Calculated properties

Crystal & Symmetry & Method & Result \\
\hline
C11H5F4NO & P-1, triclinic & r2SCAN+rVV10 shifted to the HSE06 gap & zero-frequency electronic refractive index 1.85; electronic part of the relative permittivity (εel) 3.44; n at 589 nm 1.94; long-wavelength birefringence 0.662; double refraction for 589 nm light 0.791; Abbe's number 12 \\
C12H18O2 & P-1 & r2SCAN+rVV10 shifted to the HSE06 gap & zero-frequency electronic refractive index 1.63; electronic part of the relative permittivity (εel) 2.67; n at 589 nm 1.65; long-wavelength birefringence 0.073; double refraction for 589 nm light 0.077; Abbe's number 63 \\
NaMoSiO5 & C2/c & r2SCAN+U shifted to the HSE06 gap & zero-frequency electronic refractive index 2.26; electronic part of the relative permittivity (εel) 5.12; n at 589 nm 1.83; long-wavelength birefringence 0.493; double refraction for 589 nm light 0.550; energy at which direct absorption first reaches 1 per micrometre 1.33 eV \\
Ca4BiO(PO4)3 & P2_1/m, monoclinic & r2SCAN shifted to the HSE06 gap & zero-frequency electronic refractive index 1.77; electronic part of the relative permittivity (εel) 3.12; n at 589 nm 1.79; long-wavelength birefringence 0.042; double refraction for 589 nm light 0.046; Abbe's number 48 \\
Lu3O2F5 & Pnma & r2SCAN shifted to the HSE06 gap & zero-frequency electronic refractive index 1.72; electronic part of the relative permittivity (εel) 2.97; n at 589 nm 1.74; long-wavelength birefringence 0.026; double refraction for 589 nm light 0.027; Abbe's number 75 \\
Ag2CrTi2S6 & C2/m, monoclinic & r2SCAN shifted to the HSE06 gap & zero-frequency electronic refractive index 3.10; electronic part of the relative permittivity (εel) 9.61; n at 589 nm 3.65; long-wavelength birefringence 0.355; double refraction for 589 nm light 0.718; energy at which direct absorption first reaches 1 per micrometre 1.66 eV \\
C8H6FNO & P2_1, monoclinic & r2SCAN+rVV10 shifted to the HSE06 gap & zero-frequency electronic refractive index 1.75; electronic part of the relative permittivity (εel) 3.08; n at 589 nm 1.80; long-wavelength birefringence 0.325; double refraction for 589 nm light 0.363; Abbe's number 21 \\
Zn2SiS4 & I-42m, tetragonal & r2SCAN shifted to the HSE06 gap & zero-frequency electronic refractive index 2.26; electronic part of the relative permittivity (εel) 5.12; n at 589 nm 2.34; long-wavelength birefringence 0.017; double refraction for 589 nm light 0.014; Abbe's number 22 \\
Ag3AsO4 & C2/c & r2SCAN shifted to the HSE06 gap & zero-frequency electronic refractive index 2.15; electronic part of the relative permittivity (εel) 4.62; n at 589 nm 2.34; long-wavelength birefringence 0.058; double refraction for 589 nm light 0.118; energy at which direct absorption first reaches 1 per micrometre 2.02 eV \\
Bi2(SO4)3 & P21/c & r2SCAN shifted to the HSE06 gap & zero-frequency electronic refractive index 1.76; electronic part of the relative permittivity (εel) 3.11; n at 589 nm 1.79; long-wavelength birefringence 0.016; double refraction for 589 nm light 0.017; Abbe's number 38 \\
Ba5Ge2Te2 & Cmce, orthorhombic & r2SCAN+rVV10 shifted to the HSE06 gap & zero-frequency electronic refractive index 3.24; electronic part of the relative permittivity (εel) 10.5; n at 589 nm 3.43; long-wavelength birefringence 0.274; double refraction for 589 nm light 0.350; energy at which direct absorption first reaches 1 per micrometre 0.81 eV \\
CaGaAlSe4 & P4/nbm & r2SCAN+rVV10 shifted to the HSE06 gap & zero-frequency electronic refractive index 2.43; electronic part of the relative permittivity (εel) 5.89; n at 589 nm 2.55; long-wavelength birefringence 0.149; double refraction for 589 nm light 0.173; Abbe's number 16 \\
CuC3H6S3I & P-1 & r2SCAN+rVV10 shifted to the HSE06 gap & zero-frequency electronic refractive index 2.05; electronic part of the relative permittivity (εel) 4.21; n at 589 nm 2.19; long-wavelength birefringence 0.384; double refraction for 589 nm light 0.553; energy at which direct absorption first reaches 1 per micrometre 2.38 eV \\
K2MgBe2Se4 & C2/m, monoclinic & r2SCAN shifted to the HSE06 gap & zero-frequency electronic refractive index 2.16; electronic part of the relative permittivity (εel) 4.67; n at 589 nm 2.24; long-wavelength birefringence 0.054; double refraction for 589 nm light 0.063; Abbe's number 20 \\
RbLaMgSe3 & Cmcm, orthorhombic & r2SCAN+rVV10 shifted to the HSE06 gap & zero-frequency electronic refractive index 2.18; electronic part of the relative permittivity (εel) 4.75; n at 589 nm 2.30; long-wavelength birefringence 0.115; double refraction for 589 nm light 0.142; Abbe's number 13 \\
BaHf15O31 & P1, triclinic & r2SCAN shifted to the HSE06 gap & zero-frequency electronic refractive index 2.07; electronic part of the relative permittivity (εel) 4.27; n at 589 nm 2.10; long-wavelength birefringence 0.052; double refraction for 589 nm light 0.056; Abbe's number 45 \\